DFT results

Task: estimate the DFT-r2SCAN result for AlIn₂Zr₃ (No. 123).
Answer: E_f -0.46 eV atom⁻¹

Q: What does DFT-PBEsol give for a sheet of CoPtSe4?
A: The DOS within ~0.4 eV of EF is 0.794 states/eV per atom.

Task: estimate the r2SCAN+SOC result for Cd₄Sr₂CaBa (No. 6).
Answer: DOS within ~0.4 eV of EF 0.811 states/eV per atom

Q: What does HISS give for a neutral H interstitial in NbVCu2Ge4 (P4mm) (32-atom cell)?
A: The DOS within ~0.4 eV of EF is 0.157 states/eV per atom.

Q: What does DFT-r2SCAN give for CaCd2SbBr3 (P4/mmm)?
A: The cell volume per atom is 30.4 Å³/atom.

Q: What does DFT-r2SCAN give for Ba substituting for Sr in beta-SrSi2 (I41/amd) (1 in 10)?
A: The substitutional energy is 0.18 eV.

Task: estimate the r2SCAN+SOC result for neutral Ti on the Zr site (TiZr) in TiZrCSe (No. 186) (32 atoms per supercell, pure elements as reference).
Answer: defect formation energy 0.45 eV

Q: What does PET-MAD-S 1.6 (machine-learned potential) give for a Ge-on-As substitution (GeAs) in PdRuAs (No. 216) (substituted fraction x = 1/16)?
A: The substitutional energy is 0.10 eV.